Computed values

| compound | symmetry | system | theory | near-Fermi-level density of states (DOS, window half-width ≈ 0.2 eV) [states/eV per atom] |
|---|---|---|---|---|
| (0 0 1)-oriented InPt3Rh surface | Cmcm, no. 63 | 7.9 Å slab | rev-vdW-DF2 | 1.107 |
| (1 1 0)-oriented AlZnRhIr surface | F-43m, no. 216 | 4.2 Å slab | optB88-vdW | 0.963 |